Simulation summary

NbScSr2O6 [P4/mmm] by MACE-MPA-0 (machine-learned potential) → min. optical phonon freq. at Γ (imag. as negative) -168.4 cm⁻¹
Ga4TeSeS2, 2D slab by LAK → theoretical minimum vertical band gap 1.949 eV